First-principles data

At the r2SCAN+rVV10 level, a freestanding anatase-phase (I41/amd) TiO2 nanosheet with (101) faces and 4 cation layers (2×1 cell, with 5 H2O taken up on each face per 39 Å² cell) (remark: not checked against measurements) shows a surface stress f_xx (x along the 7.55 Å cell edge, tensile > 0) of 0.85 N/m, a surface stress τ transverse to the 7.55 Å unit-cell edge (τ > 0 tensile) of 0.33 N/m and a shear surface stress along the 7.55 Å cell edge (absolute value) of 0.36 N/m.